Simulation summary

MoPt4 in I4/mmm / LDA (VWN) / calculated band gap Eg 0.00 eV